Simulation summary

* Zr2AgGa in P4/mmm: PBEsol minimum optical phonon frequency ω<sub>min</sub> at the Γ point (imaginary modes negative) 107.8 cm-1
* FeB (iron monoboride) in Cmcm, under biaxial strain of -1.2% in the (001) plane: HSE06 (remark: doubtful) minimum optical phonon frequency ω<sub>min</sub> at the Γ point (imaginary modes negative) 215.4 cm-1